{"compound": "Mo (110), bare", "system": "reaction IMe → C5H7N2* + H* (by C-H scission; IMe = 1,3-dimethylimidazol-2-ylidene), slab cell with a surface area of 1.12 nm²", "method": "r2SCAN+rVV10", "remark": "not checked against measurements", "reaction energy (from the separated reactants to the adsorbed products, with the surface annealed) [eV]": -4.09}
{"compound": "amorphous In-Zn oxide (In:Zn = 1:5)", "system": "O atom (bonded to 2 In and 2 Zn; 3.27 Å from the defect) at an O vacancy holding one H (charge +1; as H on metal; the missing O was bonded to 3 In; nearest metals In at 2.1 Å, In at 2.2 Å, In at 2.9 Å, In at 3.5 Å and Zn at 3.6 Å)", "method": "HSE06 on r2SCAN geometries", "remark": "such values missed their lab check; a learned potential made the glass", "quadrupole coupling C_Q of ¹⁷O [MHz]": 2.25}
{"compound": "InGaZnO₄ in a low-density amorphous state at 5.53 g/cm³", "system": "O atom (bonded to 3 In; 3.26 Å from the defect) at an O vacancy holding one H (charge +1; as H on metal; the missing O was bonded to 4 In; nearest metals In at 2.2 Å, In at 2.3 Å, In at 2.5 Å, In at 2.5 Å and Ga at 3.5 Å)", "method": "HSE06 on r2SCAN geometries", "remark": "such values missed their lab check; a learned potential made the glass", "quadrupole coupling C_Q of ¹⁷O [MHz]": 5.52}
{"compound": "SiPh(OMe)3 adsorbed on amorphous HfO2 with 6.7 OH per nm²", "system": "coverage 0.42 per nm², intact", "method": "RPBE-D3//r2SCAN+rVV10", "remark": "not checked against measurements; one small patch, and a learned potential made the glass", "adsorption energy (negative if bound) [eV]": -1.33}